Q: What does r2SCAN+U give for BaSr2Y2Cu2PtO10 [C2/m, monoclinic] (remark: with a line 88% as strong at 306 cm⁻¹)?
A: The position of the strongest IR band is 564 cm^-1.